DFT results

## CuBe [P2₁3], spin-orbit: if heavy
r2SCAN meta-GGA results
α²F-weighted log-average phonon energy from r2SCAN, including any correction for SOC: 19.8 meV
clean-limit London penetration depth (r2SCAN, with any spin-orbit correction): 36 nm
clean-limit coherence length (r2SCAN, with any SOC correction): 110 nm
r2SCAN pairing gap variation over the Fermi surface, with spin-orbit correction if any: 63 %
product λ⟨ω²⟩ of EPC constant and mean square phonon frequency in r2SCAN, with any SOC correction: 789 meV²

## ZnIn2SnAs4 [I-4]
HSE06 hybrid DFT results
highest Γ-point phonon frequency without LO–TO splitting (HSE06): 236 cm^-1
integrated molar absorption coefficient of the strongest IR line at the HSE06 level: 548 km/mol per formula unit
total IR intensity per unit volume (HSE06): 7.30 km/mol per Å³
HSE06 intensity of the strongest IR band as a share of the total IR intensity: 35 %
strongest IR-active phonon frequency from the HSE06 hybrid functional: 227 cm^-1

## BaTe₃O₈ [P4₂/m], (110) surface
r2SCAN+rVV10 results
IP: 4.8 eV

## Cu3MoO6 [P1]
r2SCAN+U results
r2SCAN+U BTE phonon MFP at 50% thermal conductivity accumulation at 300 K: 15.4 nm
relative weight of four-phonon processes in the scattering of heat-conducting phonons at 300 K (r2SCAN+U Boltzmann transport): 8.0 %